RPBE on rescaled r2SCAN geometries run on Nb (space group Im-3m, cubic), cleavage fracture along a (110) sheet of H_i defects, 3.24 H per nm² or 1 per 4 primitive cells of the plane, neutral cell, cut between atomic planes 2.34 Å apart (remark: not checked against measurements) finished: change in the rigid work of separation per H atom (from the pure crystal's) = -0.20 eV, peak traction (in rigid separation, estimated at r2SCAN's peak opening) = 24.6 GPa, relative change in the peak traction (from the pure crystal's, estimated at r2SCAN's peak opening) = 7.6 %